| formula | case | method | remark | result |
|---|---|---|---|---|
| reaction Ir(MeCp)(chd)* → Ir(cyclo[C(CH2)CHCHCHCH])(chd)* + H* on Ir(211) precovered with 1.6 (MeCp) per nm² | 1.82 nm² cell, chd: 1,3-cyclohexadiene | rev-vdW-DF2 | this method missed its lab check on clean surfaces' barriers | E_a,app (from the gas-phase reactant) -2.21 eV; coverage-induced shift of the transition-state energy from its clean-surface value, both relative to the gas phase 1.28 eV |
| the reaction MoOF4* → MoOF3* + F* on Mo(110) precovered with 10.7 CO per nm² | 1.12 nm² cell | r2SCAN+rVV10//rev-vdW-DF2 | the same calculation in rev-vdW-DF2 missed its lab check on clean surfaces' barriers; any barrier to entering the layer is left out | E_a,app (from the gas-phase reactant) -1.07 eV |